| crystal | space group | functional | result |
|---|---|---|---|
| Y₄Bi₃Te | I4/mmm | r2SCAN+rVV10 | interband ε2 (3 eV) 12; interband ε2 (5 eV) 9.3 |
| SnSi₂O₆ | C2/c | r2SCAN | elastic constant (C11) 190 GPa; elastic constant (C12) 79.4 GPa; elastic constant (C13) 44.2 GPa; elastic constant (C22) 192 GPa; elastic constant (C23) 67.5 GPa; elastic constant (C33) 220 GPa |
| Ca2NH | Fd-3m | r2SCAN | electron density of states mass 1.7 m_e; effective density of conduction states at 300 K 5.3e+19 per cm³; distance to the next conduction band 0.82 eV; hole mass 5.2 m_e; hole density of states mass 12 m_e; effective density of valence states at 300 K 9.8e+20 per cm³ |
| MgCdPdO4 | Imma | r2SCAN | energy above hull 5 meV/atom; cohesive energy 4.07 eV/atom; density 6.07 g/cm³ |
| LaZrF₇ | P2₁ | r2SCAN with spin–orbit coupling | r2SCAN gap with the coupling 7.01 eV |
| Eu(SH)Br | P6₃mc | r2SCAN+rVV10 | formation energy -1.50 eV per atom |
| Ti₄FeRu | Amm2 | r2SCAN | log moment slope with log volume 5.65; hydrostatic bulk modulus 146 GPa |
| LaMgPtGe₂ | I4̄m2 | r2SCAN | computed band gap with spin-orbit coupling 0.00 eV |